DFT results

Compound  Symmetry  Case  Theory  Remark  Result
amorphous oxide with a metal composition of In:Ga:Zn = 3:2:1  -  O atom (bonded to 2 In, 1 Ga and 1 Zn; 3.18 Å from the defect) at an O vacancy (charge 0; the missing O was bonded to 2 In and 1 Ga; nearest metals In at 1.7 Å, In at 1.8 Å, Ga at 2.4 Å, In at 3.0 Å and Ga at 3.4 Å)  LAK on r2SCAN geometries  such values missed their lab check; a learned potential made the glass  oxygen-17 quadrupolar coupling C_Q 1.07 MHz
acetone adsorbed on bare W(110)  -  undissociated, 0.88 molecules/nm²  r2SCAN+rVV10  -  shortest O-W bond length between adsorbate and surface 2.12 Å; shortest H-W bond length between adsorbate and surface 2.19 Å; shortest C-W bond length between adsorbate and surface 2.17 Å; largest C-O bond length change upon adsorption 0.293 Å; largest C-H bond length change upon adsorption 0.029 Å
amorphous In-Ga-Zn oxide (In:Ga:Zn = 1:3:2)  -  Ga atom (bonded to 4 O at 1.84 to 1.88 Å), defect-free, quenched sample 4  HSE06 on r2SCAN geometries  such values missed their lab check; a learned potential made the glass  ⁷¹Ga quadrupole coupling constant (C_Q) -17.8 MHz
amorphous InGaZnO4  -  O atom (bonded to 2 In, 1 Ga and 1 Zn; 3.99 Å from the defect) at interstitial H (charge -1; as a hydroxyl; nearest metals Zn at 2.2 Å, Ga at 2.2 Å, Ga at 2.6 Å, Zn at 2.8 Å and In at 3.1 Å)  DFT (r2SCAN)  such values missed their lab check; a learned potential made the glass; metals trap two of the electrons, and in HSE06 such forms are almost never as stable as charge +1; includes a lasting rearrangement of the glass  oxygen-17 quadrupolar coupling C_Q 3.44 MHz; electric field gradient asymmetry parameter 0.63
HfSiO4  #141  N substituting for O, charge -1, Cs symmetry, local vibrational mode: the highest of 2, mainly a stretch of Si-N  RPBE at r2SCAN's lattice  its lab check passed, but had no case like this; may lie within the host's longitudinal optical band  ω_harm 1137 cm⁻¹
c-Si  -  complex of a substitutional Ge dopant and an interstitial Co atom, charge +1, spin 1, about C2v symmetry, nucleus: Co with 9 Si at 2.42 to 2.75 Å and 1 Ge at 2.77 Å, part of the defect and with the most spin  r2SCAN on HSE06 geometries  not checked against measurements  cobalt-59 electric quadrupole coupling constant eQV_zz/h 2.71 MHz
lone Cu adatom on Cu(100) capped with one pseudomorphic Pd monolayer  -  -  r2SCAN+rVV10  the adatom is partly embedded, or the surface buckles under it; probably depends on the cell's size; the added element's arrangement is assumed  energy change on exchange with a surface atom 0.056 eV
cassiterite (SnO2)  -  Ti substituting for Sn, neutral defects at 1e20 cm⁻³  PBEsol (partly with r2SCAN force constants) + T-matrix and Boltzmann transport  the same calculation in r2SCAN missed its lab check  average phonon-defect scattering rate at 1.5 THz 0.41 ns⁻¹; average phonon-defect scattering rate at 2 THz 1.3 ns⁻¹; average phonon-defect scattering rate at 3 THz 15 ns⁻¹; average phonon-defect scattering rate at 4 THz 13 ns⁻¹; average phonon-defect scattering rate at 6 THz 38 ns⁻¹; average phonon-defect scattering rate at 8 THz 100 ns⁻¹
hydroxyl-covered (0001) face of alpha-Al2O3 bearing 15.3 bridged OH groups per square nanometre  -  Ga atom (bonded to 3 C, and to O of the surface) of intact adsorbed GaEt3, at a coverage of 0.73/nm²  r2SCAN ΔSCF on r2SCAN+rVV10 geometries  not checked against measurements  core-level Ga 2p3/2 binding-energy shift (relative to Ga bonded to 3 C in gaseous GaEt3) -2.09 eV; initial-state part of the Ga 2p3/2 shift (relative to Ga bonded to 3 C in gaseous GaEt3) -1.17 eV; final-state (screening) part of the Ga 2p3/2 shift (relative to Ga bonded to 3 C in gaseous GaEt3) -0.92 eV
CH3CH2OH* dissociation to CH3CH2O* and H* on the Ru(0001) surface at a Cp precoverage of 1.9 nm⁻²  -  in-plane cell area 1.59 nm²  harmonic transition-state theory on r2SCAN+rVV10//rev-vdW-DF2  the same calculation in rev-vdW-DF2 missed its lab check on clean surfaces' barriers; any barrier to entering the layer is left out  base-10 logarithm of the reaction probability per incident gas molecule at 300 °C, if not blocked by the layer -0.2
monoclinic HfO2  P21/c  As on Hf's site, net spin 0 μB at charge -3 and 1 μB at charge -4  DFT (r2SCAN)  one charge is never the lowest (negative U); the same atoms are lower as another defect; a lower electronic state was found; it has rearranged away from the named sites; one charge would lose its carrier to a band; the host also self-traps holes; such energies were too low in their lab check  vertical photoluminescence energy for hole capture at charge -4 2.02 eV
non-crystalline SiO2 with 4.1 surface OH groups per square nanometer  -  reaction [C2HN3]H* + RuO4 → [C2HN3]ORuO2(OH)* at a full inhibitor layer of 1,2,4-triazole (bound by triazole + OH* → C2H2N3* + H2O; 3.4 per nm²), less one molecule per cell,, A = 1.45 nm² per cell  rev-vdW-DF2//r2SCAN+rVV10  not checked against measurements; from a constrained structure, not a true saddle; one patch of a glass that a learned potential made; the slab has a lower form  transition-state level, with the zero of energy at the separated reactants 0.62 eV; barrier height measured from the adsorbed state 1.02 eV
the gas-phase reaction TiF(NMe2)3 → Ti(NMe2)3 + F  -  -  a collision-limit estimate on r2SCAN-D4//PBE0-D3(BJ)  not checked against measurements  log10 of the upper-bound first-order rate constant (s⁻¹) in the high-pressure limit at 200 °C -52.5; log10 of the upper-bound first-order rate constant (s⁻¹) in the high-pressure limit at 300 °C -40.3; log10 of the upper-bound first-order rate constant (s⁻¹) in the high-pressure limit at 400 °C -31.8
one titanium atom adsorbed on the bare (0001) face of β-phase Si3N4  -  including reactions with the surface  r2SCAN+rVV10  this method missed its lab check; it reacts with the surface, and a lower structure may well be missing; the surface is metastable, as it has a lower form  binding energy relative to the free atom (positive = bound) 6.37 eV
thermal ALD of RhAl on Al/Rh-terminated RhAl(110) from [RhCl(PF3)2]2, then Al(C2H5)3  -  doses: 10 Pa for 2 s then 100 Pa for 10 s, with 5 s purges  a mean-field microkinetic model on rev-vdW-DF2 (worse than guessing on published processes)  this model missed its lab check; growth from the precursor alone may be false; unlimited, CVD-like growth from an endless supply of gas, with solid C favoured; the amount may depend on the film's assumed reach  net areal density of Al atoms added per cycle at 400 °C 76 atoms/nm²; net areal density of Rh atoms added per cycle at 400 °C 74 atoms/nm²
reaction Al(CH3)2* + TiF4* → Al(CH3)2F* + TiF3* on the Al-terminated Al3Ti(110) surface  -  -  harmonic transition-state theory on rev-vdW-DF2  this method missed its lab check on barriers; the saddle has no imaginary mode on a rigid slab  log10 of the forward rate coefficient in s⁻¹ per surface site at 200 °C, for unit coverages of the reactants 6.0; log10 of the forward rate coefficient in s⁻¹ per surface site at 300 °C, for unit coverages of the reactants 7.2; log10 of the forward rate coefficient in s⁻¹ per surface site at 400 °C, for unit coverages of the reactants 8.0; log10 kb (s⁻¹ per site, unit coverages) at 300 °C 10.9
amorphous In-Ga-Zn oxide (In:Ga:Zn = 5:1:3)  -  O atom (neighbours Zn at 1.91 Å (which has 4 O), In at 2.07 Å (5 O), In at 2.18 Å (6 O); 2.35 Å from the defect) at an O vacancy holding one H (charge +1; as H on metal; the missing O was bonded to 2 In, 1 Ga and 1 Zn; nearest metals In at 2.0 Å, In at 2.2 Å, Zn at 2.5 Å, Ga at 2.8 Å and Zn at 3.6 Å)  DFT (r2SCAN)  such values missed their lab check; a learned potential made the glass; the structure isn't a minimum in HSE06  oxygen-17 quadrupolar coupling C_Q 3.28 MHz; electric field gradient asymmetry parameter 0.84
a-In-Zn-O (cation ratio In:Zn = 5:1)  -  O atom (bonded to 2 In and 2 Zn; 2.93 Å from the defect) at an O vacancy (charge 0; the missing O was bonded to 4 In; nearest metals In at 2.1 Å, In at 2.2 Å, In at 2.6 Å, In at 2.7 Å and Zn at 3.3 Å)  HSE06 on r2SCAN geometries  such values missed their lab check; a learned potential made the glass; the structure isn't a minimum in HSE06  oxygen-17 quadrupolar coupling C_Q 1.90 MHz
Hf0.5Zr0.5O2 in the polar orthorhombic Pca2_1 phase  -  film orientation (111), biaxial strain -2%, one Hf16Zr16O64 SQS, switching path: uniform, via Pbcm, oxygen through the cation planes  HSE06 on r2SCAN+rVV10 geometries  not checked against measurements  ferroelectric switching energy barrier 163.3 meV per formula unit
SiF2N(CH3)2 adsorbed on Mo/Si-terminated tetragonal MoSi2(110)  -  -  rev-vdW-DF2  -  minimum adsorbate–surface N–Si distance 2.03 Å; minimum adsorbate–surface Si–Mo distance 2.47 Å; minimum Si(ads)-Si(surf) bond distance 2.83 Å; C–N bond length in the adsorbate 1.48 Å; N–Si bond length in the adsorbate 1.91 Å; Si–F bond length in the adsorbate 1.63 Å
YCuAl  #189  structure optimized with r2SCAN  r2SCAN + Boltzmann transport with a constant mean free path  this method missed its lab check  low-field ordinary Hall constant at 295 K for a field applied along the a direction (positive if hole-like) 1.31 ×10⁻¹⁰ m³/C; ordinary Hall resistivity per unit field ρH/B at 295 K for weak B along c (negative for electron-like conduction) 0.855 ×10⁻¹⁰ m³/C; orientation-averaged normal Hall coefficient at 295 K (low field, negative for n-type conduction) 1.16 ×10⁻¹⁰ m³/C
gaseous ZnH(OH)  -  name: hydrido(hydroxo)zinc  ωB97M-V//ωB97X-D3(BJ)  -  energy of the relaxed cation relative to the cation at the neutral geometry -0.30 eV
adsorbate reaction H2* + Br* ⟶ HBr* + H* on the (321) surface of molybdenum  -  -  r2SCAN+rVV10//rev-vdW-DF2  not checked against measurements  ΔE_rxn (species adsorbed separately) 1.77 eV
pre-reaction complex of the gas-phase protolysis SiH2Cl2 + HN(CH3)2 → SiH2ClN(CH3)2 + HCl  -  spin multiplicity 1  PBE0-D3(BJ)//ωB97X-D3(BJ)  not checked against measurements  enthalpy relative to the separated reactants at 298 K -39.3 kJ/mol
Si3Ge (P-4m2) with 12.5% of the Ge atoms replaced by P (1.5×10²¹ cm⁻³)  -  ordered alloy, periodic dopants in charge state q = 0, undoped lattice parameters from r2SCAN, w/o SOC  LAK on r2SCAN geometries  not checked against measurements; the sampled k-points may miss some valleys  height of the Fermi level above the conduction band bottom 0.494 eV
CH3C-covered Si-terminated NiSi2(111)  -  in-plane cell area 1.15 nm²  rev-vdW-DF2  not checked against measurements; the surface itself rearranges; lies above a mixture of thinner and denser layers in rev-vdW-DF2  average formation energy per adsorbate at a coverage of 3.5 nm⁻², relative to gas-phase CH4 and H2 2.39 eV
zinc-blende Ge0.5Si0.5  -  Ca substituting for Si, ordered structure, charge state -2, off-center Ca  hybrid DFT (HSE06)  from a small supercell, whose images affect the defect strongly  distance r(Ca–Ge) to the 3 nearest Ge atoms adjacent to Ca or to its site before relaxation 2.80 Å; longitudinal force constant between Ca and each of the 3 nearest Ge atoms neighboring it or its starting site 4.7 eV/Å²; d(Ca–Ge) for the 4th closest Ge atom among the neighbours of Ca and of its initial site 2.84 Å; radial force constant for the 4th shortest Ca–Ge contact (counting Ge atoms neighbouring Ca or its unrelaxed site) 4.4 eV/Å²
the Si adatom on Si-terminated MnP-type RhSi(001)  -  ideal cut, lowest-energy termination  r2SCAN + transition-state theory with r2SCAN vibrations  this method missed its lab check on pure metals' adatoms; its lowest form is Si vacancy plus 2 × Si adatom; a lower path may exist; a lower form of the defect may exist; this ideal face wouldn't be stable in equilibrium  base-10 logarithm of the defect diffusion coefficient (cm²/s) across [010] at 300 °C -12.0
amorphous oxide with a metal composition of In:Ga:Zn = 5:1:6  -  O atom (bonded to 3 In and 1 Zn; 3.83 Å from the defect) at an O vacancy (charge 0; the missing O was bonded to 4 In; nearest metals In at 1.5 Å, In at 2.1 Å, In at 2.2 Å, In at 2.6 Å and Zn at 3.7 Å)  DFT (r2SCAN)  such values missed their lab check; a learned potential made the glass  oxygen-17 quadrupolar coupling C_Q -0.86 MHz; electric field gradient asymmetry parameter 0.33
gaseous W(NtBu)(NMe2)2  -  name: (tert-butylimido)bis(dimethylamido)tungsten  binary-encounter-Bethe (BEB) theory on Hartree-Fock orbitals with an ωB97M-V threshold  not checked against measurements; Hartree-Fock's electronic state may differ from DFT's  total electron-impact ionization cross section at the peak 34.0 Å²; position of the maximum in the electron ionisation cross-section 74 eV
dissociative electron attachment to gas-phase SbO2(OH) forming OH⁻ and SbO2  -  -  ωB97M-V//ωB97X-D3(BJ)  not checked against measurements  thermodynamic threshold (T = 0 K) 1.00 eV
MgO  #225  O PKA, PKA coordinated by 6 Mg, 184-atom supercell, 0 K, recoil about 3° off [110] and 44° from the direction to a bonded neighbor, impact parameter 0.2 Å with the O atom 3.0 Å ahead, single trajectory, PKA energy 20.6 eV  r2SCAN molecular dynamics  -  PE at 2.87 fs, referenced to the perfect lattice 1.36 eV; PE at 3.61 fs, referenced to the perfect lattice 2.18 eV; PE at 5.95 fs, referenced to the perfect lattice 5.78 eV; PE at 8.65 fs, referenced to the perfect lattice 9.83 eV; PE at 13.38 fs, referenced to the perfect lattice 11.48 eV; PE at 18.23 fs, referenced to the perfect lattice 11.47 eV